Computed values

Y2ZrC2 (P-3m1) / r²SCAN / density 5.20 g/cm³ / cohesive energy 6.45 eV/atom / states at Fermi level 0.257 per eV per atom
GaTaO4 (#12) / r²SCAN / density 7.01 g/cm³ / energy above competing phases 11 meV/atom / cohesive energy 6.37 eV/atom
pyrochlore Y2Ti2O7 (#227) / HSE06 / calculated least direct gap 4.51 eV
Na8Au2Te5Cl30 (#2) / r2SCAN+rVV10 / formation energy -1.2 eV per atom
BaCoN (#62) / r²SCAN / net magnetic moment 0.0 μB per atom
K2HfSi3O9 (#176) / GGA-PBEsol / shear modulus 39 GPa / Young's modulus 98 GPa
LiTiW3Si8N16 (#194) / r²SCAN / density 5.77 g/cm³ / energy above competing phases 70 meV/atom / cohesive energy 6.11 eV/atom / states at Fermi level 0.14 per eV per atom
TbMgAlTe4 (Pnma), (201) surface / r2SCAN+rVV10 / surface energy 0.6 J/m²
LiBiSe2 (#166) / DD-RSH-CAM with spin-orbit coupling / calculated band gap 0.9 eV
Be2SeS (I-42d) / HSE06+D3 / net magnetic moment 0.0 μB per atom
CdZn2S3 (#36), (100) surface / r²SCAN / ionization potential 6.5 eV
BaSc19As13S7 (#47) / r²SCAN / surface energy of the lowest termination of the easiest face 0.42 J/m² / work function of the lowest termination of the easiest face 2.10 eV
K3NaZn12O14 (#6) / HSE06 / calculated band gap 2.2 eV
La2NiOsO6 (#14), neutral vacancy on the O sublattice / r²SCAN / change of the net moment by a vacancy 0.00 μB
Hf3ZrSi4O16 (#115) / r²SCAN / bulk modulus 235 GPa
Ca2GeO4 (Pnma) / HSE06 / calculated least direct gap 5.56 eV / calculated band gap with spin-orbit coupling 5.46 eV